First-principles data

1. an O vacancy near the interface of Al2SiO5 on GaN(0001), 3.3 Å into the amorphous Al2SiO5 from interface 1, the Ga face, (0001), of GaN against Al2SiO5, at a site bonded to 2 Al + 1 Si: hybrid DFT (HSE06) (remark: one site in one model; includes a wider rearrangement of the stack; not converged with the cell's size; a lower structure may be missing; this method missed its lab check) transition level above valence band of GaN (+2/0) 3.08 eV, transition level below conduction band of GaN (+2/0) 0.13 eV, transition level above valence band of amorphous Al2SiO5 (+2/0) 3.91 eV, transition level below conduction band of amorphous Al2SiO5 (+2/0) 1.80 eV
2. gallium dangling bond back-bonded to three N atoms with an S atom added, near the interface of Si$_{3}$N$_{4}$ on the polar faces of GaN, distance from interface 1 0.6 Å, within GaN, (0001) Ga-face in contact with Si$_{3}$N$_{4}$: hybrid DFT (HSE06) (remark: one site in one model; a lower structure may be missing; the passivant also bonds to other atoms; its rebonding leaves an atom further out short of a bond; this method missed its lab check) transition level above valence band of GaN (+1/-1) 1.79 eV
3. O vacancy with 2 H atoms added near the interface between SiO$_{2}$ and the polar faces of GaN, interface 1 between GaN (Ga face, (0001)) and amorphous SiO$_{2}$, 2.5 Å into the SiO$_{2}$: DFT (r2SCAN) (remark: one site in one model; the passivant doesn't stay bonded at the defect; the defect moves or rebonds away from this site; the same calculation in HSE06 missed its lab check) transition level above valence band of GaN (+4/+2) 0.73 eV
4. Si on Ga's site with added H near the interface of Al2O3 on GaN(0001), distance from interface 1 0.9 Å, within GaN, (0001) Ga-face in contact with Al$_{2}$O$_{3}$: TASK (remark: one site in one model; the passivant doesn't stay bonded at the defect; the same calculation in HSE06 missed its lab check) transition level above valence band of GaN (+2/0) 2.36 eV
5. Ga vacancy near the HfO$_{2}$/GaN(0001) interface, depth 4.2 Å in GaN, interface 2 = N-polar (000-1) GaN meeting HfO$_{2}$, 4 N nearest neighbours: HISS (remark: one site in one model; the same calculation in HSE06 missed its lab check) transition level above valence band of GaN (-1/-2) 2.07 eV, transition level above valence band of GaN (-2/-3) 2.50 eV